Calculated properties

monoclinic HfO2, nearest-neighbor La(Hf)–Sn(Hf) pair, most stable geometry for each charge state
functional: HSE06
remark: not checked against measurements
change in formation energy at a hydrostatic volume change of -1.5% (charge -1, Fermi level at the valence band top): 304 meV
change in formation energy at a hydrostatic volume change of +1.5% (charge -1, Fermi level at the valence band top): -305 meV
change in formation energy at -2% biaxial strain in the (001) plane (charge -1, Fermi level at the valence band top): 486 meV
change in formation energy at +2% biaxial strain in the (001) plane (charge -1, Fermi level at the valence band top): -469 meV
change in formation energy at -1% strain under uniaxial stress along [100] (charge -1, Fermi level at the valence band top): 126 meV
change in formation energy at +1% strain under uniaxial stress along [100] (charge -1, Fermi level at the valence band top): -133 meV

diamond cubic Si (Fd-3m), In on Si's site next to interstitial Ni, in its lowest form at each charge
functional: HSE06
change in formation energy at a hydrostatic volume change of -1.5% (charge -1, Fermi level at the valence band top): 138 meV
change in formation energy at a hydrostatic volume change of +1.5% (charge -1, Fermi level at the valence band top): -135 meV
change in formation energy at -2% biaxial strain in the (001) plane in the most favourable orientation (charge -1, Fermi level at the valence band top): 126 meV
change in formation energy at +2% biaxial strain in the (001) plane in the most favourable orientation (charge -1, Fermi level at the valence band top): -402 meV
change in formation energy at -1% strain under uniaxial stress along [110] in the most favourable orientation (charge -1, Fermi level at the valence band top): -25 meV
change in formation energy at +1% strain under uniaxial stress along [110] in the most favourable orientation (charge -1, Fermi level at the valence band top): -100 meV